Computed values

HSE06 hybrid DFT run on MoBiN₃ in Cmcm, No. 63, constrained to the YMoN₃ lattice (remark: without LO-TO splitting) finished: highest phonon wavenumber at q = 0 (without LO–TO splitting) = 950 cm⁻¹
r2SCAN meta-GGA run on orthorhombic VInO₄ finished: relative permittivity ε_r (electronic contribution, averaged over directions) = 3.864, orientationally averaged refractive index in the long-wavelength limit = 1.966
r²SCAN+SOC run on weberite-type La3TaO7 in Cmcm, -1% uniaxial strain along [010] finished: strain-induced change in total energy = 0.673 meV/atom, axial stress under uniaxial loading (tensile positive) = -1.449 GPa
r2SCAN meta-GGA run on Ag₅Sc in F-43m, No. 216 finished: density = 8.677 g cm⁻³, average nearest-neighbour interatomic distance = 2.857 Å, a = 7.647 Å, mean distance between the Ag site and its first-shell neighbors = 2.904 Å
r2SCAN meta-GGA run on PtRu₂W in P4/mmm, No. 123 finished: atomic volume = 14.4 Å3/atom
r²SCAN+D4 run on Al₅P₂AsN₂ in I-4m2, No. 119 finished: static dielectric constant ε_0 = 11.3
r2SCAN meta-GGA run on PbLiCsF₆ in P312, No. 149 finished: density = 4.455 g cm⁻³, average nearest-neighbour interatomic distance = 2.162 Å, a = 5.494 Å, unit cell dimension c = 6.573 Å, average distance from the Li site to its 6 nearest neighbors = 2.055 Å
DFT (PBEsol) run on ordered Mg₀.₅Cd₀.₅Pb₂SSe₂ in Cm, No. 8 (remark: doubtful) finished: static dielectric constant ε_0 = 52.9